Simulation summary

BaCuSO in Pmmm, +1.5% uniaxial strain along [001], other dimensions held | vdW-DF3-opt2 | calculated band gap 0.0 eV
C6H2Br2N2O in P2_12_12_1, No. 19, at p = 4 GPa | HSE12s | calculated band gap 2.4 eV
PbZn5Se4Te2 in P3m1, No. 156 | DFT-HSE06 | calculated band gap 0.6 eV
SrPbHgO2Cl2 in Cm, No. 8, lattice parameters set to BaPbHgO2Cl2 values | DD-RSH-CAM | calculated band gap 5.2 eV
BaPtN in P4_2/mmc, No. 131 | DFT-PBEsol | calculated band gap 0.0 eV
C6H12N2PdS4 in P-1 | DSH | calculated band gap 4.9 eV
Y4Hf3Si3O18 in Cm, No. 8 | GW (G0W0 from r2SCAN) | calculated band gap 5.8 eV
Mg2Sb2O7 in C2/m | B3LYP | calculated band gap 4.1 eV
L10 NiFe, [001]–[100] shear strain: +2.25% | DFT-PBEsol | calculated band gap 0.0 eV
CsAlTe2 in Immm, No. 71 | DSH | calculated band gap 3.1 eV
Sr2ZrSnO6 in Pmm2, No. 25 | HISS | calculated band gap 6.5 eV
In4SeS in R-3m, at 4 GPa | DFT-HSE06 | calculated band gap 0.0 eV
Ga4Al2PSb5 in P3m1, No. 156 | vdW-DF2 | calculated band gap 0.0 eV
HfZrVSe6 in P3m1, No. 156 | DFT-HSE06 | calculated band gap 0.0 eV
Ag6Ge2O7 in P2_1, No. 4, uniaxially strained by -2% along [001] | HISS | calculated band gap 2.0 eV
TiSn3S6Se2 in C2, No. 5 | DFT-HSE06 | calculated band gap 0.9 eV
Ag2Si3 in P-3m1, No. 164, lattice parameters set to Pt2Si3 values | AM05 | calculated band gap 0.0 eV
Zr4Si2CN in P-3m1, No. 164 | DFT-HSE06 | calculated band gap 0.0 eV
Hf3Fe in Pnma | DFT (LDA) | calculated band gap 0.0 eV
Sc4Hf2TlIn in P4/mmm, No. 123, (001)-plane biaxial strain: -0.75% | DFT-HSE06 | calculated band gap 0.0 eV
Hf2VRu in P4/mmm | WC (remark: not the ground state) | calculated band gap 0.0 eV
ZnTe in R3m | DSH | calculated band gap 2.6 eV [lab value: ZnTe (cubic, F-43m): band gap = 2.25 eV (300 K)]
SnF4 in C2/c, No. 15, at p = 2 GPa | HSE06+D3 | calculated band gap 5.5 eV
C5H3BrN2O2 in P1, No. 1, at p = 4 GPa | DSH | calculated band gap 4.2 eV